First-principles data

When Sn1 Ta2 [I4/mmm, tetragonal] is calculated with r²SCAN, the interband ε2 (3 eV) is 16 and the interband ε2 (5 eV) is 16.

We ran r²SCAN+rVV10 on Rh1 Se1 [Cmcm, orthorhombic] and found that its resistivity times mean free path along worst axis is 16.9 ×10⁻¹⁶ Ω m².

We ran r²SCAN on Zr5CuGe3 [P63/mcm] and found that its unscreened plasma energy of free electrons is 3.01 eV, its least unscreened plasma energy over polarisations is 2.11 eV, its lowest plasmon is 17.15 eV, its sunlight absorbed by an opaque piece is 48 %, its daylight through a 10 nm film is 26 % and its width of hyperbolic range is 0.00 eV.

We ran r²SCAN on Ag5 In2 Zn2 [P-1, triclinic] and found that its width of hyperbolic range is 0.00 eV and its mean interband ε2 from 800 to 2500 nm is 60.

When Ag1 La2 Pt4 Zn3 [P-4m2, tetragonal] is calculated with r²SCAN, the absorption of a small sphere in water (400 to 700 nm) is 19 μm²/μm³ and the absorption of a small sphere in water (700 to 1350 nm) is 5.2 μm²/μm³.

When Cs1 Li1 Mo3 O10 [Pnma, orthorhombic] is calculated with r²SCAN, the hole mass (along b) is 2.7 m_e and the hole mass (along a) is 10 m_e.

We ran r²SCAN on Mg1 Sn1 Tb1 [I4/mmm, tetragonal] and found that its colour CIELAB (L*) is 73, its colour CIELAB (a*) is -1, its colour CIELAB (b*) is 2 and its colour CIELAB (C*) is 2.

When Ir1 Na4 Rh3 S8 [R-3m, rhombohedral] is calculated with r²SCAN + SOC, the r2SCAN gap with the coupling is 1.00 eV.

When beta-Cu2HgI4 [I-42m] is calculated with r²SCAN+rVV10, the field gradient Vzz (Cu) is 0.142 ×10²¹ V/m², the field gradient's asymmetry (Cu) is 0.00, the quadrupole coupling size (Cu) is 0.756 MHz, the highest NQR line (Cu) is 0.378 MHz, the field gradient Vzz (I) is -30.4 ×10²¹ V/m² and the field gradient's asymmetry (I) is 0.94.

We ran r²SCAN on Cd1 Ge1 In2 N4 [I-42m, tetragonal] and found that its field gradient Vzz (Cd) is 11.0 ×10²¹ V/m², its field gradient's asymmetry (Cd) is 0.00, its field gradient Vzz (In) is 0.96 ×10²¹ V/m², its field gradient's asymmetry (In) is 0.00, its quadrupole coupling size (In) is 17.9 MHz and its highest NQR line (In) is 2.99 MHz.

We ran r²SCAN on In1 Pt2 Rh1 [P4/mmm, tetragonal] and found that its energy of formation is -0.36 eV per atom.

When Cu1 Hf4 Ru3 [Pmmm, orthorhombic] is calculated with r²SCAN, the resistivity times mean free path along worst axis is 19.0 ×10⁻¹⁶ Ω m².